CdMnO2 (space group P4/mmm, tetragonal) was studied in r²SCAN+U, where its crystal density equals 6.81 g/cc and its signed distance to the hull of all other phases (positive above) equals 47 meV/atom.